Simulation summary

* monoclinic ordered In₀.₇Ga₀.₁Al₀.₂P₀.₆As₀.₄ (C2): r2SCAN+D3(BJ) (remark: doubtful: it includes the strain energy of another functional's geometry) energy of mixing from In4AlP3As2 and Ga4AlP3As2 in the I-4m2 structure 5.582 meV/atom